Simulation summary

Crystal; System; Method; Remark; C_Q(¹⁷O) [MHz]; Electric field gradient asymmetry parameter
a-InGaZnO4 (low density, 4.75 g/cc); "O atom (bonded to 2 In and 1 Ga; 2.47 Å from the defect) at interstitial H (charge -1; as a hydroxyl; nearest metals Ga at 2.4 Å, Zn at 2.6 Å, In at 2.8 Å, Zn at 3.3 Å and Zn at 3.4 Å)"; DFT (r2SCAN); "such values missed their lab check; a learned potential made the glass; metals trap two of the electrons, and in HSE06 such forms are almost never as stable as charge +1; includes a lasting rearrangement of the glass"; 4.44; 0.64